* defect chalcopyrite cadmium gallium telluride in I-4, on the lattice of CdIn2Te4: DFT (PBEsol) theoretical band gap 0.89 eV
* VNb2N3 in P-6m2: DFT-LDA theoretical band gap 0.00 eV
* NaNCO in R3m, +2% biaxial strain in the (11-20) plane: HSE06@PBE theoretical band gap 5.87 eV
* ordered Mg0.5Zn0.5Te in P-4m2: DFT (PBE) theoretical band gap 1.51 eV
* ordered Ge0.75Si0.25 in P3m1, -4.5% biaxial strain in the (0001) plane, other dimensions held: PBEsol0 theoretical band gap 0.98 eV
* AlBP2 in P-4m2: DFT-LDA theoretical band gap 0.55 eV
* zinc-blende AlP in F-43m, +2.4% biaxial strain in the (001) plane: HSE06@PBE theoretical band gap 2.03 eV [expt.: unstrained AlP (zincblende, F-43m): band gap 2.45 eV (298 K, indirect)]
* WSiC2 in P3m1, on the lattice of WAlC2: r2SCAN meta-GGA theoretical band gap 0.00 eV